First-principles data

ZrCu4ZnAl2 [R-3m] / r2SCAN / ω<sub>p</sub> 5.03 eV / root-mean-square Fermi velocity 6.09 ×10⁵ m/s / bulk resistivity × electron mean free path 12.8 ×10⁻¹⁶ Ω m² / lowest plasma frequency ω<sub>p</sub> 4.80 eV / plasma frequency along the direction where it is highest 5.47 eV / electrical resistivity times electron mean free path (ρ·λ) for transport along the best axis 10.4 ×10⁻¹⁶ Ω m²
monoclinic MnTiS<sub>4</sub> [P2/m, No. 10] / r2SCAN+rVV10 / m<sub>e</sub>* (⊥ bc) 0.66 m_e / m<sub>e</sub>* along b 1.1 m_e / effective electron mass in the c direction 3.9 m_e
tetragonal CaLaSn<sub>6</sub> [P4/mmm, No. 123] / r2SCAN / average volume of calcium atoms by Bader partitioning 14.4 Å3 / average volume of lanthanum atoms by Bader partitioning 23.1 Å3 / average volume of tin atoms by Bader partitioning 29.9 Å3
monoclinic In<sub>3</sub>GaBi [P2<sub>1</sub>/m, No. 11] / r2SCAN+rVV10 / V/N 26.6 A^3/atom
monoclinic C<sub>14</sub>H<sub>7</sub>N<sub>3</sub>O<sub>6</sub> [P2/c, No. 13] / r2SCAN+rVV10 / electron effective mass 3.10 m_e
monoclinic C<sub>6</sub>H<sub>12</sub>O<sub>4</sub>S [P2<sub>1</sub>, No. 4] / r2SCAN+rVV10 shifted to the HSE06 gap / threshold energy for direct absorption of 1 per micrometer 6.00 eV / computed energy difference ΔE (absorption onset minus band gap) 0.69 eV / threshold energy for direct absorption of 10 per micrometer 7.21 eV / direct contribution to the absorption coefficient at 589 nm 0.00 per μm / ideal solar conversion efficiency of a 0.5 micron thick PV cell without phonon-assisted absorption 0.0 %
hexagonal MgRhSn [P-62m, No. 189] / r2SCAN / g(E<sub>F</sub>) 0.43 per eV per atom
MgPdAu2 [I-4m2] / r2SCAN / mean interband ε″ (800–2500 nm) 21
triclinic BaBiVO<sub>5</sub> [P-1, No. 2] / r2SCAN shifted to the HSE06 gap / threshold energy for direct absorption of 1 per micrometer 4.32 eV / computed energy difference ΔE (absorption onset minus band gap) 0.17 eV / threshold energy for direct absorption of 10 per micrometer 4.58 eV / direct contribution to the absorption coefficient at 589 nm 0.00 per μm / ideal solar conversion efficiency of a 0.5 micron thick PV cell without phonon-assisted absorption 0.0 %
monoclinic Rb<sub>3</sub>NpO<sub>4</sub>(OH)<sub>2</sub>·H<sub>2</sub>O [P2<sub>1</sub>/c, No. 14] / r2SCAN / ΔE<sub>f</sub> -1.90 eV per atom
monoclinic K<sub>2</sub>U<sub>2</sub>TiSe<sub>6</sub> [C2/m, No. 12] / r2SCAN+rVV10 / PDOS(E<sub>F</sub>) of uranium 6d orbitals per eV per atom of U 0.11 / PDOS(E<sub>F</sub>) of uranium 5f orbitals per eV per atom of U 0.63 / PDOS(E<sub>F</sub>) of titanium 3d orbitals per eV per atom of Ti 0.73 / PDOS(E<sub>F</sub>) of selenium 4p orbitals per eV per atom of Se 0.047
trigonal Fe<sub>7</sub>GaAl<sub>4</sub> [P-3m1, No. 164] / r2SCAN / m(Ga) -0.07 μ_B